Simulation summary

1. a-Ga-Zn-O (cation ratio Ga:Zn = 5:1), Ga atom (bonded to 5 O; 3.65 Å from the defect) at an O vacancy (charge 0; the missing O was bonded to 3 Ga and 1 Zn; nearest metals Ga at 1.6 Å, Ga at 1.8 Å, Ga at 2.1 Å, Zn at 2.7 Å and Ga at 3.5 Å): LAK on r2SCAN geometries (remark: such values missed their lab check; a learned potential made the glass) quadrupole coupling C_Q of ⁷¹Ga 14.9 MHz
2. hydrogen-terminated silicon (100)-(2×1) with singly capped dimer atoms and 6.8 × 10¹⁴ cm⁻² of iodine in place of hydrogen, recoil ejection of I from the surface, I knocked outward at 0° to the surface normal, no atom higher, 1 I-Si bond to the substrate, 1.18 nm² supercell at 0 K: r2SCAN molecular dynamics (remark: this method missed its lab check on differences between elements' cohesive energies) threshold recoil energy 3.57 eV, ratio of the threshold recoil energy to the frozen-atom removal energy 1.30
3. Ga_B next to an adsorbed H atom in freestanding single-layer h-BN: HSE06 most stable charge with Fermi level in mid gap -1 e, highest stable charge 1 e, lowest stable charge -1 e
4. HfZrO4 (Pc), defect pair of a nitrogen dopant on an oxygen site and a fluorine dopant on an oxygen site (N_O–F_O), polar orthorhombic phase, Hf and Zr in alternate (001) planes, charge +1, spin 1/2, on the O site with 1 Hf and 2 Zr at a mean 2.11 Å and the O site with 2 Hf and 1 Zr at a mean 2.11 Å, about C1 symmetry, nucleus: Zr with 6 O at 2.03 to 2.30 Å and 1 N at 2.22 Å, 2.22 Å from the atom with the most spin: r2SCAN on HSE06 geometries (remark: this charge is never the stable one; the isotropic part lacks core polarization; in a test radical the isotropic part was over 25% off the all-electron value) axial ⁹¹Zr hyperfine coupling b (A∥ = a + 2b) -0.62 MHz
5. alpha-quartz SiO2 (P3221), defect pair of a magnesium dopant on a silicon site and a germanium dopant on a silicon site (Mg_Si–Ge_Si), q = -1, S = 1/2, approximately C1 symmetry: PBEsol on HSE06 geometries (remark: HSE06, which gave the structure, may spread the hole too far) net spin on all the Ge atoms 0.00 electrons, net spin on all the Mg atoms -0.01 electrons, net spin on all the O atoms 1.00 electrons, net spin on all the Si atoms 0.00 electrons
6. gaseous Cr(OAc)3⁻, quintet, anion of: tris(acetato)chromium: ωB97X-D3(BJ) shortest Cr-O distance (center to ligand) 2.033 Å, longest Cr-O distance (center to ligand) 2.638 Å, smallest O-Cr-O angle 55 degrees, largest O-Cr-O angle 163 degrees
7. W substituting for Al at the Σ11 (113)[1-10] symmetric tilt grain boundary in L12 Al3Sc, substituting on the most compressed Al site, one solute atom per 1.11 nm²: r2SCAN (remark: not checked against measurements) segregation energy from a substitutional site in bulk Al3Sc (negative if bound) 0.15 eV
8. cluster of 4 Mn atoms on Ir(111), no chemical reaction with the support: r2SCAN+rVV10 (remark: this method missed its lab check) energy of the heaped or upright form less the flat-lying form 2.03 eV